{"formula": "TiF4* + AlCl2* -> AlCl2F* + TiF3* on Al-terminated Al3Ti (110)", "xc": "rev-vdW-DF2", "Ti-F distance in the transition state (breaking bond) [Å]": 2.70, "F-Al distance in the transition state (forming bond) [Å]": 2.08, "magnitude of the transition state's imaginary frequency (rigid slab) [cm-1]": 124, "net Bader charge on the adsorbate in the transition state [e]": -2.61, "zero-point correction to the forward barrier [eV]": -0.02}
{"formula": "the reaction TiF3* → TiF2* + F* on Si-terminated C49-TiSi2(021) (axes a < c < b)", "xc": "rev-vdW-DF2", "remark": "the surface itself rearranges", "Ti-F distance in the transition state (breaking bond) [Å]": 3.04, "magnitude of the transition state's imaginary frequency (rigid slab) [cm-1]": 71, "net Bader charge on the adsorbate in the transition state [e]": -0.61, "zero-point correction to the forward barrier [eV]": -0.02}
{"formula": "TiNF3* → TiNF2* + F* on N/Ti-terminated TiN(100)", "xc": "rev-vdW-DF2", "Ti-F distance in the transition state (breaking bond) [Å]": 3.59, "magnitude of the transition state's imaginary frequency (rigid slab) [cm-1]": 129, "net Bader charge on the adsorbate in the transition state [e]": -1.52, "zero-point correction to the forward barrier [eV]": -0.02}
{"formula": "elementary step AlH(CH3)2* + TiF4* → AlH(CH3)2F* + TiF3* on the Al-terminated (110) surface of γ-TiAl", "xc": "rev-vdW-DF2", "Ti-F distance in the transition state (breaking bond) [Å]": 2.33, "Al-F distance in the transition state (forming bond) [Å]": 2.03, "magnitude of the transition state's imaginary frequency (rigid slab) [cm-1]": 66, "net Bader charge on the adsorbate in the transition state [e]": -2.34, "zero-point correction to the forward barrier [eV]": 0.01}